DFT results

- K2Zr(BO3)2 in R-3m: r2SCAN average electron effective mass 1.17 m0
- CuSeCN in P63mc: r2SCAN average electron effective mass 0.85 m0
- CuSe2Br in P2_1/c: r2SCAN average electron effective mass 1.80 m0
- sulvanite-type Cu3TaS4 in P-43m: r2SCAN average electron effective mass 1.27 m0
- GaZnSiAs3 in Cm: r2SCAN+rVV10 average electron effective mass 0.25 m0
- SnCu2BaSe4 in Ama2: r2SCAN average electron effective mass 0.21 m0
- HgLi2O2 in I4/mmm: r2SCAN+rVV10 average electron effective mass 1.02 m0
- ZrNCl in R-3m: r2SCAN+rVV10 average electron effective mass 0.81 m0
- LaLi2SiN3 in C2/m: r2SCAN average electron effective mass 0.91 m0
- AgNaO in Cmme: r2SCAN average electron effective mass 0.94 m0
- MoHgBa2O6 in Fm-3m: r2SCAN average electron effective mass 2.61 m0
- FeCaLiN2 in C2/m: r2SCAN average electron effective mass 2.23 m0
- InSb2Se4Br in P3m1: r2SCAN+rVV10 average electron effective mass 0.19 m0
- MnBiTe2I in R3m: r2SCAN+rVV10 average electron effective mass 0.45 m0
- InLu3O6 in R-3: r2SCAN average electron effective mass 0.41 m0
- GaTlS2 in C2/c: r2SCAN average electron effective mass 0.49 m0
- Bi2Mg2Sr in P-3m1: r2SCAN+rVV10 average electron effective mass 0.22 m0
- ordered Hg0.5Cd0.5O in R-3m: r2SCAN+rVV10 average electron effective mass 0.34 m0
- ZnMgLi2Sb2 in Pmc2_1: r2SCAN average electron effective mass 0.25 m0
- Cs2TeSe4 in C2/m: r2SCAN+rVV10 average electron effective mass 0.55 m0
- Tl6Si2O7 in R-3: r2SCAN average electron effective mass 0.67 m0
- WMo2Te6 in P-6m2: r2SCAN average electron effective mass 0.45 m0
- InSbSe in P3m1: r2SCAN+rVV10 average electron effective mass 0.06 m0
- delafossite CuAlO2 in R-3m: r2SCAN average electron effective mass 0.75 m0